According to r2SCAN, Ni4In2RhRuO12 (R3) has a ΔE_f of -1.23 eV/atom.
At the r2SCAN level, the (0001) surface of Sc2Fe3Co (R-3m) shows an E_surf of 2.23 J m-2.
According to r²SCAN+rVV10, Sn3Ge20 (Pm-3n) has a ΔE_f of 0.08 eV/atom.
According to HSE06, Pt2CuIn (P4/mmm) has a crystallographic density D_x of 15.26 g cm⁻³ and a decomposition energy ΔE_d (compound minus competing phases) of 16 meV atom⁻¹.